First-principles data

Al3Ga2AsSb4 (Cm) (ε_[010] = +2%, uniaxial) was studied in HLE17, where its directionally averaged hole effective mass (harmonic mean) equals 0.129 m_0.
Cd4BeS5 (I-4) (+2.25% isotropic strain within the (001) plane) was studied in r2SCAN, where its directionally averaged hole effective mass (harmonic mean) equals 0.418 m_0, its energy difference ΔE with respect to the unstrained lattice equals 4.139 meV per atom and its mean in-plane stress (negative in compression) equals 1.365 GPa.
Within r2SCAN, SbGaO3 (R3m) is found to have a directionally averaged hole effective mass (harmonic mean) of 1.595 m_0.
Pb3SnSTe3 (P3m1) was studied in r2SCAN (remark: doubtful: this method may have relaxed the cell to another structure than the given one), where its directionally averaged hole effective mass (harmonic mean) equals 0.330 m_0.
lithium barium orthosilicate (I-42m) was studied in PBEsol (remark: doubtful), where its directionally averaged hole effective mass (harmonic mean) equals 1.181 m_0.
Within vdW-DF, LiTaO3 (R-3c) is found to have a directionally averaged hole effective mass (harmonic mean) of 1.748 m_0.
chalcopyrite copper aluminum ditelluride (ε_[001] = -1.5%, uniaxial) was studied in GLLB-SC, where its directionally averaged hole effective mass (harmonic mean) equals 0.327 m_0.
Within PBEsol, palmierite-type barium orthovanadate (-2% isotropic strain within the (0001) plane) is found to have a directionally averaged hole effective mass (harmonic mean) of 2.150 m_0, an energy difference ΔE with respect to the unstrained lattice of 5.526 meV per atom and a mean in-plane stress (negative in compression) of -2.707 GPa.
Within PBEsol, SrKAs (P4/nmm) is found to have a directionally averaged hole effective mass (harmonic mean) of 0.834 m_0, a Voigt–Reuss–Hill shear modulus of 5.19 GPa, a Young's modulus E in the Hill approximation of 14.27 GPa, a C11 of 36.56 GPa and a C12 of 1.75 GPa.
Within MVS, GaBN2 (P3m1) is found to have a directionally averaged hole effective mass (harmonic mean) of 0.698 m_0.
Within LDA (VWN), PbSr3O4 (Pm-3m) is found to have a directionally averaged hole effective mass (harmonic mean) of 0.165 m_0.
Within r2SCAN, y-yttrium disilicate (remark: doubtful) is found to have a directionally averaged hole effective mass (harmonic mean) of 4.470 m_0.